First-principles data

When Sc2(SeO3)2(SeO4) (space group P21/c) is calculated with r2SCAN, the elastic tensor component C11 is 135 GPa, the elastic tensor component C12 is 32.5 GPa, the elastic tensor component C13 is 13.9 GPa, the elastic tensor component C22 is 126 GPa, the elastic tensor component C23 is 37.3 GPa and the elastic tensor component C33 is 68.4 GPa.
We ran r2SCAN on Ru₂GeSi (space group P4/mmm) and found that its NN Ru–Si separation is 2.54 angstrom and its NN Ru–Ge separation is 2.60 angstrom.
We ran r2SCAN on MgFe₂RuC (space group P4/mmm) and found that its modulus of rigidity is 97.6 GPa, its E-modulus is 246 GPa, its Poisson ratio is 0.26, its theoretical density is 6.75 g/cm3, its bulk modulus of elasticity is 168 GPa and its universal elastic anisotropy index is 0.39.
When PbMgI4 (space group C2/m) is calculated with r2SCAN with spin–orbit coupling, the VB spin splitting is 0.00 meV, the valence-band spin-splitting strength αv is 0.00 eV Å, the spin splitting of the conduction band is 0.00 meV and the spin-splitting strength α in the conduction band is 0.00 eV Å.